* a-ZrO₂/a-Al₂O₃ stack, Zr atom (bonded to 5 O at 1.98 to 2.14 Å; 2.2 Å from the defect's centre; 1.0 Å into the amorphous ZrO2 from the interface) at an O vacancy (charge +2; 0.1 Å into the amorphous Al2O3 from the interface) in a stack: HSE06 (remark: one small model of the interface; includes a wider rearrangement of the stack; atoms move off their sites; the defect has rebonded away from its first site) IAO-derived net atomic charge q(Zr) in the ground state 1.64 e